DFT results

Formula	Space group	System	Method	Remark	Result
orthorhombic CuRuZr₄	Cmmm	-0.5% equibiaxial strain in (100)	PET-OMAD-S (machine-learned potential)	-	strain energy per atom 0.475 meV per atom; mean biaxial stress (tension positive) -0.850 GPa
NbRhSn	F-43m	+0.75% uniaxial strain along [111]	LDA	-	calculated Eg^dir 0.839 eV
orthorhombic Ni₄LaSi	Cmmm	-	BEEF-vdW	-	density of states within about 0.4 eV of the Fermi energy 0.641 states/eV per atom
monoclinic MgTeSe₄	P2/c	-	GGA-PBEsol	without LO-TO splitting	highest phonon wavenumber at q = 0 (without LO–TO splitting) 270 cm-1
cubic AgRh	Pm3̄m	-	TPSS	-	total magnetic moment per atom 0.56 μ_B/atom
monoclinic Sn₂KCsO₃	C2	-	HSE	-	enthalpy of formation -1.40 eV atom⁻¹
rhombohedral AlBiO₃	-	-	HSE	-	enthalpy of formation -2.08 eV atom⁻¹
tetragonal Zn₄Au₂Pt₃Rh₃	I4/mmm	-	PET-OMAD-S (machine-learned potential)	-	polycrystalline transverse sound velocity 1.869 km s⁻¹; Debye temperature from elastic constants 259.4 K
Ba3Au2Zn2As4	P-3m1	-1.5% uniaxial strain along [1-100]	r²SCAN	without LO-TO splitting	highest phonon wavenumber at q = 0 (without LO–TO splitting) 201 cm-1
Ge3Ga3Sb3SeS2	P31m	+1% uniaxial strain along [11-20]	rVV10	-	strain energy per atom 0.514 meV per atom; stress along the uniaxial loading direction (positive for tension) 0.605 GPa
GaAl2P3	I-4m2	+1.2% uniaxial strain along [001]	GGA-PBEsol	-	strain energy per atom 0.780 meV per atom; stress along the uniaxial loading direction (positive for tension) 1.077 GPa
trigonal Zn₅BeS₄Se₂	P3m1	-	HSE	doubtful: it includes the strain energy of another functional's geometry	enthalpy of formation -0.92 eV atom⁻¹
hexagonal CuCN	P6mm	-	r2SCAN+D3(BJ)	doubtful: it relaxed to a cell whose proportions differ from the given one's by over 8%	atomic volume 14.8 Å3/atom
tetragonal AuNiTaTi	P4mm	-	r²SCAN	-	room-temperature resistivity 15.1 μΩ cm
trigonal PtLiCsF₆	P312	-	PET-OMAD-S (machine-learned potential)	-	Voigt–Reuss–Hill shear modulus 10.29 GPa; aggregate Young's modulus Y (VRH) 27.08 GPa; elastic tensor component C11 35.37 GPa; elastic tensor component C12 16.20 GPa; elastic tensor component C13 17.76 GPa; elastic tensor component C33 48.61 GPa
hexagonal CuVSe₂	P6₃mc	-	GGA-PBEsol	-	atomic volume 16.8 Å3/atom
rhombohedral Ca₂AsI	R3̄m	in the Ca₂PI lattice	GGA-PBEsol	-	calculated band-gap energy 1.18 eV
orthorhombic Ga₂InAs₃	C222	-	r²SCAN	-	enthalpy of formation -0.42 eV atom⁻¹
LaAg2GaS4	I-4	-	MS-B86bl	-	enthalpy of formation -0.80 eV atom⁻¹
rhombohedral NiCu₂Ir₂	R3̄m	-	LDA	-	calculated band-gap energy 0.00 eV
tetragonal Ru₂Mo₃W₃	P4̄m2	-	GGA-PBEsol	-	atomic volume 15.1 Å3/atom
trigonal Hf₂C	P3̄1m	in the Nb₂C lattice	PET-OMAD-S (machine-learned potential)	without LO-TO splitting	highest phonon wavenumber at q = 0 (without LO–TO splitting) 696 cm-1
rhombohedral ZnNiLaGe	R3m	-	PET-OMat-S (machine-learned potential)	without LO-TO splitting	highest phonon wavenumber at q = 0 (without LO–TO splitting) 222 cm-1
Mg2Pd2Al	Immm	+0.5% uniaxial strain along [001]	AM05	-	density of states within about 0.2 eV of the Fermi energy 0.380 states/eV per atom